compound	functional	result
oxygen on Cu(111) at +7.5% strain	PET-MAD (a learned potential)	O adsorption energy at 1/4 ML -3.05 eV; O adsorption energy from 1/4 to 1/2 ML -2.04 eV; O adsorption energy from 1/2 to 1 ML -0.37 eV; upright O vibration at 1/4 ML 372 cm⁻¹
+9%-strained ruthenium (0001) surface with adsorbed O atoms	the mean of r2SCAN and BEEF-vdW	O adsorption energy at 1/4 ML -3.17 eV; upright O vibration at 1/4 ML 384 cm⁻¹; energy of swapping the top two layers under oxygen 0.00 eV/atom
-1.3%-strained iridium (111) surface with adsorbed O atoms	the mean of r2SCAN and BEEF-vdW	O adsorption energy at 1/4 ML -1.51 eV; O adsorption energy from 1/4 to 1/2 ML -1.22 eV; O adsorption energy from 1/2 to 1 ML -0.108 eV; change in work function at 1/4 ML 0.29 eV; upright O vibration at 1/4 ML 504 cm⁻¹; energy of swapping the top two layers under oxygen 0.00 eV/atom
oxygen on Zn(0001)	the mean of r2SCAN and BEEF-vdW	O adsorption energy at 1/4 ML -1.78 eV; O adsorption energy from 1/4 to 1/2 ML -1.34 eV; O adsorption energy from 1/2 to 1 ML 1.25 eV; change in work function at 1/4 ML 1.4 eV; upright O vibration at 1/4 ML 416 cm⁻¹; energy of swapping the top two layers under oxygen 0.00 eV/atom
oxygen adsorbed on Nb(110)	HSE06 (VASP, free layers: 2, layers: 4)	O adsorption energy at 1/4 ML -4.95 eV; change in work function at 1/4 ML -0.29 eV
-1.5%-strained palladium (111) surface with adsorbed O atoms	the mean of r2SCAN and BEEF-vdW	O adsorption energy at 1/4 ML -1.30 eV; change in work function at 1/4 ML 0.54 eV; energy of swapping the top two layers under oxygen 0.00 eV/atom
oxygen on Re(0001) at +3% strain	the mean of r2SCAN and BEEF-vdW	O adsorption energy at 1/4 ML -3.76 eV; O adsorption energy from 1/4 to 1/2 ML -3.63 eV; change in work function at 1/4 ML 0.09 eV; upright O vibration at 1/4 ML 518 cm⁻¹; energy of swapping the top two layers under oxygen 0.00 eV/atom
oxygen on a monolayer of Rh on Os(0001) at +3% strain	the mean of r2SCAN and BEEF-vdW	O adsorption energy at 1/4 ML -1.88 eV; O adsorption energy from 1/4 to 1/2 ML -1.43 eV; O adsorption energy from 1/2 to 1 ML -1.00 eV; change in work function at 1/4 ML 0.43 eV; upright O vibration at 1/4 ML 409 cm⁻¹; energy of swapping the top two layers under oxygen 0.15 eV/atom